Computed values

- HfZrO4 (HZO) in Pc, tungsten-silicon pair (W(Hf)–Si(Hf)), polar orthorhombic phase, Hf and Zr in alternate (001) planes, charge -1, spin 3/2, about C1 symmetry, nucleus: Zr with 7 O at 2.05 to 2.28 Å, 3.42 Å from the atom with the most spin: PBEsol on HSE06 geometries atomic spin population (Voronoi partitioning) 0.024 electrons
- 4H-silicon carbide in P63mc, gallium-fluorine pair (Ga(Si)–F(C)), 4H polytype, charge +1, spin 1/2, on the hexagonal site of Si and the quasi-cubic site of C, about C1 symmetry, nucleus: F with 2 Si at 1.87 to 1.88 Å, part of the defect, 2.57 Å from the atom with the most spin: PBEsol on HSE06 geometries (remark: this charge is never the stable one) atomic spin population (Voronoi partitioning) 0.113 electrons
- germanium-I, substitutional gold impurity (Au(Ge)), at the measured lattice, charge 0, spin 1/2, about Cs symmetry, nucleus: Ge with 3 Ge at 2.43 to 2.48 Å and 1 Au at 2.48 Å, with the most spin, mean of 2 alike: r²SCAN on HSE06 geometries (remark: sensitive to the k-mesh) atomic spin population (Voronoi partitioning) 0.140 electrons
- rutile tin dioxide, vanadium atom occupying a tin lattice site, charge 0, spin 1/2, about D2h symmetry, nucleus: Sn with 6 O at 2.05 to 2.10 Å, 3.69 Å from the atom with the most spin, mean of 4 alike: r²SCAN on HSE06 geometries atomic spin population (Voronoi partitioning) 0.000 electrons
- diamond cubic silicon in Fd-3m, sodium-gold pair (Na(i)–Au(Si)), charge +1, spin 1/2, about Cs symmetry, nucleus: Si with 3 Si at 2.28 to 2.47 Å, 1 Au at 2.49 Å and 1 Na at 2.57 Å, 3.84 Å from the atom with the most spin: DD-PBE0 on HSE06 geometries (remark: the ground state is unsure) atomic spin population (Voronoi partitioning) -0.001 electrons
- zinc-blende InP in F-43m, B on In's site next to interstitial H, charge 0, spin 1/2, about C3v symmetry, nucleus: In with 4 P at 2.55 to 2.56 Å, 6.29 Å from the atom with the most spin, mean of 3 alike: DD-PBE0 on HSE06 geometries (remark: this charge is never the stable one) atomic spin population (Voronoi partitioning) 0.006 electrons
- α-quartz SiO2 in P3221, C on Si's site next to interstitial Li, charge 0, spin 1/2, about C1 symmetry, nucleus: Si with 4 O at 1.60 to 1.66 Å, 2.69 Å from the atom with the most spin: r²SCAN on HSE06 geometries atomic spin population (Voronoi partitioning) 0.003 electrons
- α-alumina, fluorine-fluorine pair (F(O)–F(O)), charge -1, spin 1/2, about C1 symmetry, nucleus: F with 2 Al at 1.89 to 1.93 Å and 1 F at 2.06 Å, part of the defect, 1.89 Å from the atom with the most spin: r²SCAN on HSE06 geometries (remark: this charge is never the stable one) atomic spin population (Voronoi partitioning) 0.050 electrons